| Formula | Symmetry | Method | Remark | Largest atomic magnetic moment [μB] | Magnetization [T] | Absolute spin polarisation at the Fermi level [%] | Lowest energy among non-FM spin configurations, referenced to FM [meV per magnetic atom] |
|---|---|---|---|---|---|---|---|
| tetragonal Ag1 H1 Tm1 | P4/mmm | r2SCAN | 4f moments left out | 0.10 | 0.09 | 30 | 14.8 |